Computed values

[r2SCAN+rVV10] silicon aluminum titanium oxide glass (Si₀.₆₄Al₀.₂Ti₀.₁₆O₁.₉) (remark: a learned potential made the glass; this method failed its lab check; its conductivities tend to be low): Allen-Feldman thermal conductivity (100 K) = 0.467 W/(m K), Allen-Feldman thermal conductivity (150 K) = 0.650 W/(m K), Allen-Feldman thermal conductivity (200 K) = 0.776 W/(m K), Allen-Feldman thermal conductivity (250 K) = 0.868 W/(m K), Allen-Feldman thermal conductivity (400 K) = 1.03 W/(m K), Allen-Feldman thermal conductivity (500 K) = 1.09 W/(m K)
[r2SCAN+rVV10] amorphous Ge11Si5Te68Se16 (remark: a learned potential made the glass; this method failed its lab check; its conductivities tend to be low): Allen-Feldman thermal conductivity (600 K) = 0.123 W/(m K)
[r2SCAN+rVV10] Zr-Ba-Ti-O glass (cation ratio Zr:Ba:Ti = 76:17:7) (remark: a learned potential made the glass; this method failed its lab check; its conductivities tend to be low): Allen-Feldman thermal conductivity (100 K) = 0.416 W/(m K), Allen-Feldman thermal conductivity (150 K) = 0.583 W/(m K), Allen-Feldman thermal conductivity (200 K) = 0.703 W/(m K), Allen-Feldman thermal conductivity (250 K) = 0.786 W/(m K), Allen-Feldman thermal conductivity (400 K) = 0.916 W/(m K), Allen-Feldman thermal conductivity (500 K) = 0.955 W/(m K)
[r2SCAN+rVV10] amorphous Ga36In33Sn31 oxide (remark: a learned potential made the glass; this method failed its lab check; its conductivities tend to be low): Allen-Feldman thermal conductivity (100 K) = 0.446 W/(m K), Allen-Feldman thermal conductivity (150 K) = 0.589 W/(m K), Allen-Feldman thermal conductivity (200 K) = 0.687 W/(m K), Allen-Feldman thermal conductivity (250 K) = 0.755 W/(m K), Allen-Feldman thermal conductivity (400 K) = 0.862 W/(m K), Allen-Feldman thermal conductivity (500 K) = 0.895 W/(m K)
[r2SCAN+rVV10] Te-S-Si-As glass (30 at.% S, 15 at.% Si and 5 at.% As, balance Te) (remark: a learned potential made the glass; the alloy has partly unmixed; this method failed its lab check; its conductivities tend to be low): Allen-Feldman thermal conductivity (100 K) = 0.119 W/(m K), Allen-Feldman thermal conductivity (150 K) = 0.127 W/(m K), Allen-Feldman thermal conductivity (200 K) = 0.130 W/(m K), Allen-Feldman thermal conductivity (250 K) = 0.133 W/(m K), Allen-Feldman thermal conductivity (400 K) = 0.136 W/(m K), Allen-Feldman thermal conductivity (500 K) = 0.137 W/(m K)
[r2SCAN+rVV10] Si₀.₁₆₇C₀.₈₃₃:H glass (22 at.% H, 2.106 g/cc) (remark: a learned potential made the glass; this method failed its lab check; its conductivities tend to be low): Allen-Feldman thermal conductivity (100 K) = 0.364 W/(m K), Allen-Feldman thermal conductivity (150 K) = 0.576 W/(m K), Allen-Feldman thermal conductivity (200 K) = 0.752 W/(m K), Allen-Feldman thermal conductivity (250 K) = 0.894 W/(m K), Allen-Feldman thermal conductivity (400 K) = 1.17 W/(m K), Allen-Feldman thermal conductivity (500 K) = 1.27 W/(m K)
[r2SCAN+rVV10] Si₀.₇₂₂N₀.₂₇₈:H glass (10 at.% H, 2.596 g/cc) (remark: a learned potential made the glass; this method failed its lab check; its conductivities tend to be low): Allen-Feldman thermal conductivity (100 K) = 0.412 W/(m K), Allen-Feldman thermal conductivity (150 K) = 0.581 W/(m K), Allen-Feldman thermal conductivity (200 K) = 0.689 W/(m K), Allen-Feldman thermal conductivity (250 K) = 0.759 W/(m K), Allen-Feldman thermal conductivity (400 K) = 0.863 W/(m K), Allen-Feldman thermal conductivity (500 K) = 0.893 W/(m K)
[r2SCAN+rVV10] amorphous In83Sn17 oxide (remark: a learned potential made the glass; this method failed its lab check; its conductivities tend to be low): Allen-Feldman thermal conductivity (600 K) = 0.906 W/(m K)
[r2SCAN+rVV10] (Ti₀.₃₉Hf₀.₃₇Zr₀.₂₄)O₂ glass (remark: a learned potential made the glass; this method failed its lab check; its conductivities tend to be low): Allen-Feldman thermal conductivity (100 K) = 0.409 W/(m K), Allen-Feldman thermal conductivity (150 K) = 0.592 W/(m K), Allen-Feldman thermal conductivity (200 K) = 0.733 W/(m K), Allen-Feldman thermal conductivity (250 K) = 0.837 W/(m K), Allen-Feldman thermal conductivity (400 K) = 1.01 W/(m K), Allen-Feldman thermal conductivity (500 K) = 1.06 W/(m K)
[r2SCAN+rVV10] Si-Ca-O glass (cation ratio Si:Ca = 94:6) (remark: a learned potential made the glass; this method failed its lab check; its conductivities tend to be low): Allen-Feldman thermal conductivity (600 K) = 1.13 W/(m K)
[r2SCAN+rVV10] ITO glass (In:Sn = 78:22) (remark: a learned potential made the glass; this method failed its lab check; its conductivities tend to be low): Allen-Feldman thermal conductivity (600 K) = 0.851 W/(m K)
[r2SCAN+rVV10] Ge-Te-Sb glass (37 at.% Te and 23 at.% Sb, balance Ge) (remark: a learned potential made the glass; this method failed its lab check; its conductivities tend to be low): Allen-Feldman thermal conductivity (100 K) = 0.155 W/(m K), Allen-Feldman thermal conductivity (150 K) = 0.162 W/(m K), Allen-Feldman thermal conductivity (200 K) = 0.165 W/(m K), Allen-Feldman thermal conductivity (250 K) = 0.166 W/(m K), Allen-Feldman thermal conductivity (400 K) = 0.167 W/(m K), Allen-Feldman thermal conductivity (500 K) = 0.168 W/(m K)
[r2SCAN+rVV10] Ge-Te-Sn-Sb glass (30 at.% Te, 15 at.% Sn and 5 at.% Sb, balance Ge) (remark: a learned potential made the glass; this method failed its lab check; its conductivities tend to be low): Allen-Feldman thermal conductivity (100 K) = 0.177 W/(m K), Allen-Feldman thermal conductivity (150 K) = 0.187 W/(m K), Allen-Feldman thermal conductivity (200 K) = 0.191 W/(m K), Allen-Feldman thermal conductivity (250 K) = 0.193 W/(m K), Allen-Feldman thermal conductivity (400 K) = 0.195 W/(m K), Allen-Feldman thermal conductivity (500 K) = 0.196 W/(m K)
[r2SCAN+rVV10] Si₃₇.₃Zr₂O₂₄.₉N₃₅.₈ glass (remark: a learned potential made the glass; this method failed its lab check; its conductivities tend to be low): Allen-Feldman thermal conductivity (600 K) = 1.40 W/(m K)
[r2SCAN+rVV10] aluminum niobium tellurium oxide glass (Al₀.₃₈Nb₀.₁₁Te₀.₅₁O₁.₈₆₅) (remark: a learned potential made the glass; this method failed its lab check; its conductivities tend to be low): Allen-Feldman thermal conductivity (100 K) = 0.324 W/(m K), Allen-Feldman thermal conductivity (150 K) = 0.440 W/(m K), Allen-Feldman thermal conductivity (200 K) = 0.523 W/(m K), Allen-Feldman thermal conductivity (250 K) = 0.583 W/(m K), Allen-Feldman thermal conductivity (400 K) = 0.684 W/(m K), Allen-Feldman thermal conductivity (500 K) = 0.717 W/(m K)
[r2SCAN+rVV10] Se-Te-As-Ge glass (16 at.% Te, 11 at.% As and 11 at.% Ge, balance Se) (remark: a learned potential made the glass; this method failed its lab check; its conductivities tend to be low): Allen-Feldman thermal conductivity (600 K) = 0.138 W/(m K)